Calculated properties

Ni3S4 (space group I41/amd)
functional: PBEsol
density of states within about 0.4 eV of the Fermi level: 0.578 states/eV per atom